Simulation summary

Task: estimate the SevenNet-l3i5 (machine-learned potential) result for Pt12Co2Ni (I4/m).
Answer: cell volume per atom 14.9 Å³/atom